| Formula | Space group | System | Theory | ⁶⁹Ga quadrupolar coupling constant C_Q [MHz] | ∫(ρ↑ − ρ↓) dV over the atom's Voronoi cell [electrons] |
|---|---|---|---|---|---|
| wurtzite GaN | P63mc | Cd on Ga's site next to Fe on Ga's site, charge 0, spin 2, about C1 symmetry, nucleus: Ga with 4 N at 1.93 to 1.98 Å, 3.18 Å from the atom with the most spin | PBEsol on HSE06 geometries | 12.8 | 0.013 |
| beta-gallium sesquioxide | C2/m | C–Mg complex (C_{O}–Mg_{Ga}), charge 0, spin 1/2, on the O site with 3 Ga at a mean 1.91 Å and the Ga site with 6 O at a mean 2.00 Å, about C1 symmetry, nucleus: Ga with 5 O at 1.97 to 2.08 Å and 1 C at 2.02 Å, 2.02 Å from the atom with the most spin | DD-PBE0 on HSE06 geometries | -31.7 | 0.009 |